TaV₃Ge₂C₂ in P3m1, trigonal was studied in MACE-MPA-0 (machine-learned potential) (remark: without LO-TO splitting), where its ω_max(Γ) equals 562 cm⁻¹.
Within r2SCAN, Ni₂Te in Cmcm, orthorhombic (+1% isotropic strain within the (010) plane) is found to have a calculated VBM–CBM gap of 0.0 eV.
BaCuBSe3 in C2/m (at 4 GPa) was studied in DD-r2SCANH, where its calculated min. direct gap equals 1.708 eV.
Within optB88-vdW, ordered Hf₀.₅Zr₀.₅STe in P3m1, trigonal is found to have a lowest zone-center optical phonon frequency (negative if imaginary) of 18.45 cm⁻¹.
Within PBEsol, ordered In₀.₅Al₀.₂₅Ga₀.₂₅P₀.₅Sb₀.₅ in Cm, monoclinic (remark: without LO-TO splitting) is found to have an ω_max(Γ) of 368 cm⁻¹.
Within HSE06, In₆N₄PAs in P3m1, trigonal is found to have a calculated VBM–CBM gap of 0.0 eV.
RbAg₂H₃ in Immm, orthorhombic was studied in r2SCAN, where its calculated VBM–CBM gap equals 1.6 eV.
Within PBEsol, ordered Mg₀.₂₅Cd₀.₇₅S in P3m1, trigonal is found to have an enthalpy of formation of -0.8 eV/atom.